Computed values

Task: estimate the r²SCAN result for a Sb substitutional on Zn in ordered Mg₀.₁₂₅Zn₀.₈₇₅Se (F4̄3m) (an ordered alloy, on the 4b site with 4 Se neighbours at a mean 2.47 Å).
Answer: d_min(Sb–Se), q = +2 2.66 Å, antimony displacement from the lattice site in the +2 charge state 0.01 Å, d_min(Sb–Se), q = 0 2.73 Å, antimony displacement from the lattice site in the 0 charge state 0.80 Å, d_min(Sb–Zn), q = -1 2.59 Å and antimony displacement from the lattice site in the -1 charge state 0.79 Å